## monoclinic LaYSc<sub>2</sub>Au<sub>4</sub>Al<sub>4</sub> [C2/m, No. 12]
r2SCAN meta-GGA results
mean distance from the Al site to its 3 nearest neighbours: 2.584 Å